Computed values

Compound, Case, Method, Remark, Result
Cl-Si(111) with one Si-Cl bond on each topmost Si atom, "one impact of a neutral 50 eV Ar atom, impinging along the normal, aimed 0.1 Å from the highest Si, with the line 0.10 Å from an Cl atom 2.1 Å over the top and 0.10 Å from an Si atom in the top level, surface at 0 K", RPBE on r2SCAN geometries, "not checked against measurements; the slab is thin for this impact; one trajectory, not a mean", "net impact-induced energy change after slab relaxation, counting departed species at rest and taking the unimpacted slab plus free projectile as zero 6.59 eV"
"(2×1)-O phase on Mo(110), with half a monolayer of O in threefold hollow sites", "one impact of a neutral 35 eV Ar atom, at normal incidence, aiming point 0.1 Å from the highest-lying atom (O), impact line 0.10 Å from O 1.1 Å higher than the top and 1.65 Å from Mo at the top, slab temperature 0 K", DFT (r2SCAN), "not checked against measurements; one trajectory, not a mean", "net impact-induced energy change after slab relaxation, counting departed species at rest and taking the unimpacted slab plus free projectile as zero 3.15 eV"
fluorinated monoclinic HfO₂(-111) surface with 18.3 F atoms per nm², "one impact of a neutral 25 eV Ne atom, normal incidence, impact parameter 1.14 Å to F (1.0 Å above the top) and 1.30 Å to Hf (0.5 Å below the top), slab at 0 K", r2SCAN+rVV10 on r2SCAN geometries, "not checked against measurements; one trajectory, not a mean", "residual energy change of the relaxed slab with the Ne and everything it emitted, at rest, versus the pristine slab and the isolated projectile 2.65 eV"